| Formula | Symmetry | Case | Functional | Calculated electronic band gap [eV] |
|---|---|---|---|---|
| orthorhombic Al2ScB2N5 | Imm2, #44 | - | DSH | 3.54 |
| rhombohedral Al4Cu | R-3m, #166 | keeping the AgAl4 lattice | HSE06 | 0.00 |
| rhombohedral W2SrBa2O9 | R-3m, #166 | sheared by +2.25% between the [1-100] and [0001] axes | r2SCAN | 3.13 |
| monoclinic MgHgCd2SSe3 | Pm, #6 | - | WC | 0.47 |
| CaMg2Sb2 | P-3m1 | +3% biaxial strain in the (0001) plane | GW (G0W0 from PBE) | 1.06 |
| LaAg3Al2 | P6/mmm | - | LDA | 0.00 |
| tetragonal SnAg2MgSe4 | I-4, #82 | - | PBEsol | 0.19 |
| monoclinic Sc2SrBaTe6 | Cm, #8 | - | GLLB-SC | 2.08 |